Computed values

According to detailed balance with unit sticking on rev-vdW-DF2, CH3Cl adsorbate on IrSi(011) with Si termination, indexed with axes b < a < c (remark: this method missed its lab check on binding energies) has a log10 k_des (s⁻¹) at 200 °C of 10.3, a log10 k_des (s⁻¹) at 300 °C of 11.0 and a log10 k_des (s⁻¹) at 400 °C of 11.5.
According to PBEsol ΔSCF on r2SCAN+rVV10 geometries, an F atom (bonded to Hf; one of 3 alike) of intact adsorbed HfF4 on SiO2 (amorphous, dried, strained and exposed Si, free OH: 1.4/nm²) (surface coverage 0.69 nm⁻²) (remark: its lab check passed, but had no case like this; one small patch, and a learned potential made the glass; the surface is metastable, as it has a lower form; partly dissociated, with a bond stretched by over 18%; at best metastable, as a reacted form is lower) has a F 1s binding energy (referenced to the vacuum level of the adsorbate-free surface, calibrated to one measured line) of 690.86 eV.
According to transition-state theory on rev-vdW-DF2//r2SCAN+rVV10, the reaction O-H* + MoO2Cl2 → O-MoO2Cl* + HCl at a full inhibitor layer of butanethiol (bound by BuSH + OH* → C4H9S* + H2O; 3.1 per nm²) on non-crystalline Ta2O5 with 4.7 surface OH groups per square nanometer (A = 1.27 nm², P = 10 Pa) (remark: not checked against measurements; one patch of a glass that a learned potential made; the slab has a lower form; with estimated vibrations) has a log10 of the site-normalised net rate (s⁻¹) at 250 °C, parallel reactions not considered of -3.3, a log10 of the site-normalised net rate (s⁻¹) at 400 °C, parallel reactions not considered of -3.0 and a log10 of the site-normalised net rate (s⁻¹) at 550 °C, parallel reactions not considered of -2.7.
At the LDA level, polar orthorhombic (Pca21) Hf0.5Zr0.5O2 with Gd on 6.25% of the cation sites and compensating vacancies on 1.56% of the O sites ((001) film at -3% biaxial strain, one quasi-random Hf15Zr15Gd2O63 cell, single domain, axis 1 the long one and 3 along the polarization as counted from fluorite) (remark: not checked against measurements) shows a stiffness tensor element c44 of 87 GPa, a stiffness tensor element c55 of 94 GPa and a stiffness tensor element c66 of 139 GPa.
According to PBE0-D3(BJ)/SMD//B3LYP-D4 with no outer waters, the aqueous conversion of [VO2(H2PO4)(H2O)3] (distorted octahedral, singlet, ligand bound by 1 phosphoryl O, protonated at phosphoryl O ×2) to [VO2(H2PO4)(H2O)2] (trigonal bipyramidal, singlet, ligand bound by 1 phosphoryl O, protonated at phosphoryl O ×2) (balanced by liquid water; ligand, in any protonation state: phosphate) (remark: not checked against measurements) has a standard Gibbs free energy change at 25 °C of -15.6 kJ mol⁻¹.
At the harmonic transition-state theory on RPBE//rev-vdW-DF2 level, *SiClI3 → *SiI3 + *Cl on t-WSi2(112) (tetragonal phase, Si-terminated) (remark: an adsorbate has partly split; the reactant is unbound in this method, so this means little) shows a log10 of the forward rate constant in s⁻¹ at 200 °C of 8.6, a log10 of the forward rate constant in s⁻¹ at 300 °C of 9.3 and a log10 of the forward rate constant in s⁻¹ at 400 °C of 9.8.
According to RPBE-D3//r2SCAN+rVV10, COS adsorbate on a hydroxylated monoclinic HfO2(-111) surface with terminal and bridging OH coverages of 2.3 and 2.3 per nm², respectively (molecularly adsorbed at 0.76 per nm²) (remark: not checked against measurements; at best metastable, as a reacted form is lower in r2SCAN+rVV10) has an adsorption energy E_ads (negative = exothermic) of -0.09 eV.
According to LAK on r2SCAN geometries, an O atom (neighbours Ga at 1.93 Å (which has 4 O), Ga at 1.97 Å (5 O), Zn at 2.04 Å (5 O), Zn at 2.04 Å (4 O); 2.94 Å from the defect) at an O vacancy holding one H (charge +1; as H on metal; the missing O was bonded to 2 Ga and 2 Zn; nearest metals Zn at 1.8 Å, Zn at 2.0 Å, Ga at 2.5 Å, Zn at 3.0 Å and Ga at 3.0 Å) in gallium zinc oxide (amorphous, 1 Ga per 1 Zn) (remark: such values missed their lab check; a learned potential made the glass) has a ¹⁷O C_Q of -2.81 MHz and an electric field gradient asymmetry parameter of 0.80.
According to r2SCAN+rVV10, the reaction La* + 3 F* + SiH4(g) → La vacancy + LaHF2(g) + SiH3F(g) at a top La atom (originally bonded to 9 F) on LaF3(0001) (1.33 nm² cell) (remark: this method missed its lab check on which materials etch) has a ΔE_rxn per atom removed (overall reaction) of 7.65 eV.
According to ωB97M-V//ωB97X-D3(BJ), the gas-phase dissociative electron attachment e⁻ + AlOF → AlO + F⁻ (remark: not checked against measurements) has a thermochemical onset at 0 K of 2.54 eV.
At the HSE06 on r2SCAN geometries level, an O atom (of a hydroxyl; neighbours Ga at 1.92 Å (which has 4 O), Zn at 2.04 Å (4 O), In at 2.47 Å (6 O); H at 1.002 Å; 1.0 Å from the defect) at interstitial H (charge +1; as a hydroxyl; nearest metals Zn at 2.2 Å, Ga at 2.4 Å, In at 2.5 Å, In at 2.8 Å and In at 2.9 Å) in a-InGaZnO (In:Ga:Zn = 5:1:3) (remark: such values missed their lab check; a learned potential made the glass) shows a ¹⁷O C_Q of -4.16 MHz and an electric field gradient asymmetry parameter of 0.69.
At the LAK with a full core hole on r2SCAN geometries level, an O atom (neighbours In at 2.07 Å (which has 6 O), In at 2.11 Å (5 O), In at 2.12 Å (5 O)) in a-InGaZnO (In:Ga:Zn = 2:1:1) (melt-quench model no. 4, without defects, 1 eV smearing, energy calibration from the experimental ZnO peak position) (remark: such values missed their lab check; a learned potential made the glass) shows an O K-edge absorption onset at a cross section of 0.25 Mb of 531.20 eV, a centroid energy of the O K-edge absorption spectrum between 528 and 548 eV of 538.33 eV, an oxygen K-edge absorption peak energy (1st of 4 peaks) of 534.4 eV, an O K-edge NEXAFS peak energy (2nd peak out of 4) of 537.6 eV, an O K-edge absorption peak energy (3rd of 4 peaks) of 539.7 eV and a location of the 4th of 4 maxima in the O K-edge absorption cross-section of 544.5 eV.
According to RPBE//rev-vdW-DF2, the step MoO2Br2* + B* → MoO2Br* + BBr* on Mo(110) with a preadsorbed B coverage of 23.2 nm⁻² (A = 1.12 nm²) (remark: only an estimate, as no saddle converged; it binds differently on the clean surface) has a ΔEa,app (covered − clean), with gas-phase reference states of 2.26 eV.
At the r2SCAN+rVV10 level, a free-standing (211) film of 5 cation layers cut from antipolar orthorhombic (Pbca) ZrO2 (indexed on a 10.1 × 5.3 × 5.1 Å cell, at +3% biaxial strain, bare) (remark: not checked against measurements) shows a mean QTAIM charge of the cations in cation plane 1 from the surface (top and bottom averaged) of 2.63 e, a mean QTAIM charge of the cations in cation plane 2 from the surface (top and bottom averaged) of 2.67 e and a mean QTAIM charge of the cations in cation plane 3 from the surface (top and bottom averaged) of 2.68 e.
At the ωB97M-V//ωB97X-D3(BJ) level, the splitting of a free NiCl2 molecule into neutral NiCl and Cl fragments (remark: not checked against measurements; an electronic state is unsure) shows a 0 K bond dissociation energy of 3.74 eV.
At the GGA-PBEsol level, CaSnZn (P63mc, no. 186) (DFT-r2SCAN optimised crystal structure) shows a G/A (ballistic) across (0001) of 0.0769 ×10¹⁵ S/m², a G/A (ballistic) across (10-10) of 0.120 ×10¹⁵ S/m², a G/A (ballistic) across (11-20) of 0.121 ×10¹⁵ S/m² and a G/A (ballistic) across (10-11) of 0.113 ×10¹⁵ S/m².
At the binary-encounter-Bethe (BEB) theory on Hartree-Fock orbitals with an ωB97M-V threshold level, gaseous Ru(acac)(CO)2 (name: (acetylacetonato)dicarbonylruthenium) (remark: not checked against measurements; Hartree-Fock's electronic state may differ from DFT's) shows a Maxwellian EII rate coefficient at kT_e = 2 eV of 5.4e-16 m³/s, a Maxwellian EII rate coefficient at kT_e = 3 eV of 4e-15 m³/s, a Maxwellian EII rate coefficient at kT_e = 5 eV of 2.6e-14 m³/s and a Maxwellian EII rate coefficient at kT_e = 10 eV of 1.4e-13 m³/s.
According to r²SCAN, a 3C-SiC crystal (F-43m) with 1.5×10²¹ gallium atoms per cubic centimeter incorporated on 3.12% of its carbon sites (periodically repeated neutral dopants, lattice constants fixed at the undoped r2SCAN values, no SOC) (remark: not checked against measurements; the valence band edge is ill-defined) has a computed mean energy of the lowest minority-spin impurity band in the gap (above the valence band edge) of 0.83 eV, a computed bottom of the lowest minority-spin impurity band in the gap (above the valence band edge) of 0.66 eV, a computed top of the lowest minority-spin impurity band in the gap (above the valence band edge) of 1.31 eV, an occupied fraction of the lowest minority-spin defect band inside the band gap of 96 %, a share on Ga of the lowest minority-spin impurity band in the gap of 31 % and a proportion of the lowest in-gap impurity band localised on the neighbours of Ga (minority spin) of 27 %.
According to harmonic transition-state theory on optB88-vdW//rev-vdW-DF2, the reaction CHNH2* → NH2* + CH* on Mo/Si-terminated tetragonal MoSi2(110) (remark: the same calculation in rev-vdW-DF2 missed its lab check on barriers) has a log10 of the forward rate constant in s⁻¹ at 200 °C of 8.9, a log10 of the forward rate constant in s⁻¹ at 300 °C of 9.7, a log10 of the forward rate constant in s⁻¹ at 400 °C of 10.2 and a log10 of the reverse rate constant in s⁻¹ at 300 °C, per site at unit coverages of -3.5.
According to rev-vdW-DF2, solid Zn4(dmae)4(Et)4 (molecular crystal, P21/c, Z = 4 (primitive cell), ordered model of the disordered structure) has a mean Zn–O bond distance of 2.001 Å, a mean Zn–C bond distance of 1.983 Å, a mean Zn–N bond distance of 2.247 Å, a smallest intermolecular H–H separation of 2.20 Å, a shortest intermolecular C···H distance of 2.88 Å and a smallest intermolecular C–C separation of 3.53 Å.
At the rev-vdW-DF2 level, Te-site O in free-standing 2H-MoTe2 single layer (remark: not checked against measurements) shows an E_f(q = 0), O2 gas and solid Te references of -1.95 eV.
At the r²SCAN level, the 12 O atoms (those within 4 Å of the defect) at interstitial H (charge -1; as H on metal; nearest metals In at 1.8 Å, In at 2.0 Å, Ga at 2.7 Å, Zn at 2.7 Å and Zn at 3.0 Å) in amorphous InGaZnO4 (a-InGaZnO4) (remark: not checked against measurements; a learned potential made the glass; usually not the lowest form at this charge; includes a lasting rearrangement of the glass; without the cell's charged background, about 0.2 eV higher per unit of positive charge) shows an average initial-state O 1s BE shift vs. the same atoms in the defect-free cell of 0.00 eV.
According to r2SCAN+rVV10, vacancy-compensated La-doped Pca2₁ ZrO2, La on 6.25% of cation sites and vacancies on 1.56% of O sites (ε_biax = -1%, (111) film, one Zr30La2O63 SQS, monodomain, axes: 1 long, 3 along P (P = 0 in fluorite)) (remark: not checked against measurements) has a stiffness tensor element c11 of 363 GPa, a stiffness tensor element c22 of 355 GPa, a stiffness tensor element c33 of 355 GPa, a stiffness tensor element c23 of 123 GPa, a stiffness tensor element c13 of 118 GPa and a stiffness tensor element c12 of 147 GPa.
According to r2SCAN+rVV10, wurtzite Al0.75Sc0.25N with 4.17% Mg on the cation sublattice and 4.17% O on the anion sublattice (relaxed lattice parameters and positions (zero stress), one Al34Sc12Mg2N46O2 SQS, no configurational averaging) has a mass per unit volume of 3.345 g/cm^3, an effective polar phonon frequency for E ⊥ c of 619 cm⁻¹ and an effective polar phonon frequency along c of 500 cm⁻¹.